Simulation summary

Calculations on NbMo3WAl (Cm) with PET-OMat-S (machine-learned potential) yield an enthalpy of formation of -0.07 eV per atom. Calculations on Pb₇S₅SeTe (Imm2, no. 44) with MACE-MPA-0 (machine-learned potential) yield an enthalpy of formation of -0.51 eV per atom. Calculations on copper platinum cobalt oxide (Cu₃PtCo₄O₈) (R-3m, no. 166) with GGA-PBEsol yield an enthalpy of formation of -0.93 eV per atom. With WC, we obtain for RbMnBr3 (P63/mmc) (remark: not the ground state) an enthalpy of formation of -1.46 eV per atom. With SevenNet-0 (machine-learned potential), we obtain for Sr2MgZn (Fm-3m) an enthalpy of formation of -0.10 eV per atom. With r²SCAN, we obtain for CdIn₂SiAs₄ (I-42m, no. 121) an enthalpy of formation of -0.29 eV per atom. With HSE, we obtain for Rh2InP (Pmmn) (remark: doubtful: it includes the strain energy of another functional's geometry) an enthalpy of formation of -0.86 eV per atom. Calculations on cadmium mercury sulfide (CdHg₂S₃) (Imm2, no. 44) with r2SCAN+SOC (remark: doubtful: it includes the strain energy of another functional's geometry) yield an enthalpy of formation of -0.44 eV per atom. With MACE-MPA-0 (machine-learned potential), we obtain for molybdenum vanadium tin sulfide (Mo₂VSnS₈) (Imm2, no. 44) (remark: doubtful: it includes the strain energy of another functional's geometry) an enthalpy of formation of -0.57 eV per atom. With r²SCAN, we obtain for Ta₂NbVW₂Mo₂ (Cmcm, no. 63) an enthalpy of formation of -0.09 eV per atom. With BLYP+D3, we obtain for Cu4Al3GaSe2Te6 (P1) (remark: doubtful: it includes the strain energy of another functional's geometry) an enthalpy of formation of -0.40 eV per atom. Calculations on Sc₃SiSe₂ (C2/c, no. 15) with r²SCAN yield an enthalpy of formation of -1.56 eV per atom.